Calculated properties

Within r2SCAN+U+rVV10, Fe2Cr3O12 [P-1, No. 2] is found to have a modulus of rigidity of 33 GPa and an E-modulus of 81 GPa. Sc4GeS2 [Cmcm, No. 63] was studied in r2SCAN meta-GGA, where its modulus of rigidity equals 52 GPa and its E-modulus equals 133 GPa. BaMg4Te5 [P213] was studied in r2SCAN+rVV10, where its modulus of rigidity equals 12 GPa and its E-modulus equals 32 GPa. CuPtTe [P-3m1, No. 164] was studied in r2SCAN+D4, where its modulus of rigidity equals 37 GPa and its E-modulus equals 95 GPa. Sc2InGe2 [P4/mbm, No. 127] was studied in r2SCAN meta-GGA, where its modulus of rigidity equals 22 GPa and its E-modulus equals 61 GPa. Pt3ZnGa2 [P4/mmm] was studied in r2SCAN meta-GGA, where its modulus of rigidity equals 35 GPa and its E-modulus equals 100 GPa. Within r2SCAN meta-GGA, Sc2SiTe [Cmcm, No. 63] is found to have a modulus of rigidity of 39 GPa and an E-modulus of 92 GPa. Within r2SCAN+rVV10, PrAgTe2 [P-421m] is found to have a modulus of rigidity of 19 GPa and an E-modulus of 49 GPa. Si5O4N4 [Pmc21] was studied in DFT (PBEsol), where its modulus of rigidity equals 82 GPa and its E-modulus equals 206 GPa. Within r2SCAN+rVV10, K2Co3Ga13 [Pmma, No. 51] is found to have a modulus of rigidity of 39 GPa and an E-modulus of 95 GPa. AgCuVO4 [Pnma, No. 62] was studied in r2SCAN meta-GGA, where its modulus of rigidity equals 33 GPa and its E-modulus equals 89 GPa. Within r2SCAN meta-GGA, NaNiBi [Pnma, No. 62] is found to have a modulus of rigidity of 17 GPa and an E-modulus of 46 GPa. Within r2SCAN meta-GGA, Fe2Ge [P-3m1] is found to have a modulus of rigidity of 72 GPa and an E-modulus of 184 GPa. Within r2SCAN meta-GGA, KVO3 [Pbcn, No. 60] is found to have a modulus of rigidity of 14 GPa and an E-modulus of 36 GPa. monoclinic MnSb2S4 was studied in r2SCAN+rVV10, where its modulus of rigidity equals 12 GPa and its E-modulus equals 31 GPa. When GaP (F-43m) is measured, the shear modulus is 56.5 GPa and the Young's modulus is 142 GPa. Within r2SCAN+rVV10, 3C-GaP is found to have a modulus of rigidity of 58 GPa and an E-modulus of 143 GPa.